DFT results

r²SCAN+D3(BJ)-ATM predicts that the Si_Al defect (12-fold site) in Al5Au7 in C2/m (1 out of 15) has a substitution energy of 1.06 eV.

HISS predicts that the (10-10) surface plane of Al3Au2IrHf3 in P-62m (film thickness 5.8 Å) has a calculated band gap of 0.00 eV.

HSEsol gives the (1 1 0) surface plane of MoWSi2 in P4mm (film thickness 13.4 Å) a density of states within about 0.2 eV of the Fermi level of 0.320 states/eV per atom.

GGA-PBEsol predicts that the (110) surface of TaNi2Al3 in P4/mmm (8.1 Å film) has a density of states within about 0.2 eV of the Fermi level of 0.608 states/eV per atom.

r²SCAN predicts that the Ge_Sn defect (next to 2 Bi, 6 Sc and 4 Sn) in BiSn3Sc2 in I4_1/amd (1 out of 12) has a lattice constant a of 4.286 Å, a lattice constant c of 31.86 Å, a mean distance from the doped site to its 12 nearest neighbours of 3.276 Å and a change in volume per atom of -1.234 %.

r²SCAN gives CuAgCo in C2/m a calculated band gap of 0.00 eV.

r²SCAN gives the P_Te defect (site 2 of 4) in Cd5STe4 in Cm (1 out of 12) a substitution energy of 1.63 eV.

GGA-PBEsol predicts that CdCs2GeTe4 in I-42m has a lowest optical phonon at the zone centre (negative if imaginary) of 33.31 cm⁻¹.

GGA-PBEsol predicts that Mn4TiTe4 in I4/m (remark: doubtful) has a density of 7.461 g/cm³, a mean distance to the nearest neighbour of 2.681 Å, a lattice constant a of 9.656 Å, a lattice constant c of 3.714 Å, a mean distance from Ti to its 7 nearest neighbours of 2.667 Å and a mean distance from Mn to its 7 nearest neighbours of 2.692 Å.

SCAN gives the (0 1 0) surface plane of KO3I in P2_1/m (film thickness 9.6 Å) an electron affinity of 2.99 eV.

r²SCAN gives a neutral Sr vacancy in Sr2CaPd3Sb4 in P-4m2 (30-atom cell) a density of states within about 0.4 eV of the Fermi level of 0.411 states/eV per atom.

r²SCAN gives the (10-10) surface plane of IrTa3Zr2 in P6_3/mmc (film thickness 9.5 Å) a surface energy of 2.52 J/m².